According to r2SCAN meta-GGA, orthorhombic ThTiN2 (Pmmn) has a bulk modulus K of 213 GPa. According to r2SCAN meta-GGA, tetragonal Rb3Mg2Cl7 (I4/mmm) has a bulk modulus K of 27 GPa.